First-principles data

Calculations on NaSr3Mg8 (space group R3m) with r2SCAN meta-GGA yield a R at λ = 450 nm of 64 %, a R at λ = 550 nm of 78 %, a R at λ = 633 nm of 80 % and a R at λ = 650 nm of 80 %.
Calculations on RbCaScCl6 (space group No. 163) with r2SCAN+rVV10 yield a bulk modulus B of 16 GPa.
With r2SCAN meta-GGA, we obtain for Li2Sr2ZrS5 (space group C2/m) an electron effective mass along [010] of 0.27 mₑ, a conduction-band effective mass at 12° from the a axis of 1.1 mₑ and an electron m* at 12° relative to the a–b plane normal of 3.0 mₑ.
Calculations on MgCrIr4Ga2 (space group No. 123) with r2SCAN meta-GGA (remark: metallic, and in good metals electrons carry most of the heat) yield a K/G of 1.87, a vl of 5.16 km s⁻¹, a transverse wave speed cT of 2.89 km s⁻¹, a Debye sound velocity vD of 3.21 km s⁻¹, a ΘD of 398 K and a lower limit of lattice thermal conductivity of 1.1 W m⁻¹ K⁻¹.
With r2SCAN meta-GGA, we obtain for La3Mg3Pd2Pt (space group No. 189) a density of states at the Fermi energy of 0.79 per eV per atom.
Calculations on Mg12In6Al (space group R-3) with r2SCAN meta-GGA yield a Mg–Al nearest-neighbor distance of 2.88 Å, a closest Mg–Mg contact distance of 3.02 Å and a Mg–In nearest-neighbor distance of 3.03 Å.
Calculations on Pd6Ag5Au (space group C2/m) with r2SCAN meta-GGA yield an interband ε2 at 3 eV of 10 and an interband ε2 at 5 eV of 4.6.
With r2SCAN+U, we obtain for Sr2YCo2GaO7 (space group No. 46) an average partial charge on strontium by Bader partitioning of 1.60 e, an average partial charge on yttrium by Bader partitioning of 2.22 e, an average partial charge on cobalt by Bader partitioning of 1.28 e, an average partial charge on gallium by Bader partitioning of 1.86 e and an average partial charge on oxygen by Bader partitioning of -1.41 e.
With HSE06 hybrid DFT, we obtain for C16H28Cl2F6P2Pd (space group P-1) a calculated minimum direct band gap of 4.02 eV and a calculated fundamental gap including spin–orbit effects of 3.96 eV.
Calculations on Cs2KInBi2 (space group No. 72) with r2SCAN+rVV10 yield an energy separation ΔE to the next valence band of 0.03 eV.
Calculations on BaVMoO6 (space group No. 5) with r2SCAN+U yield a net magnetic moment μ of 0.1 μB/atom.
Calculations on Li2CaMoF8 (space group No. 82) with r2SCAN+U yield a Li–F nearest-neighbor distance of 1.93 Å, a Mo–F nearest-neighbor distance of 2.06 Å and a Ca–F nearest-neighbor distance of 2.30 Å.
With r2SCAN+rVV10 shifted to the HSE06 gap, we obtain for KGdPo2 (space group No. 166) a calculated E_onset − Eg of 0.33 eV, a direct absorption edge (α = 10 μm⁻¹) of 2.52 eV, a direct absorption coefficient at 589 nm of 2.5 per μm and an ideal PCE at 0.5 μm absorber thickness (direct transitions only) of 22.0 %.
With r2SCAN meta-GGA, we obtain for L21 Co2MnSb (remark: metallic, and in good metals electrons carry most of the heat) a K/G of 2.03, a vl of 5.73 km s⁻¹, a transverse wave speed cT of 3.12 km s⁻¹, a Debye sound velocity vD of 3.48 km s⁻¹, a ΘD of 437 K and a lower limit of lattice thermal conductivity of 1.2 W m⁻¹ K⁻¹.
Calculations on BaSr2PbO5 (space group No. 71) with r2SCAN meta-GGA yield an average partial charge on barium by Bader partitioning of 1.58 e, an average partial charge on strontium by Bader partitioning of 1.57 e, an average partial charge on lead by Bader partitioning of 2.08 e and an average partial charge on oxygen by Bader partitioning of -1.36 e.
With r2SCAN meta-GGA, we obtain for Ca2RhIr3P4 (space group No. 115) a calculated band-gap energy of 0.0 eV.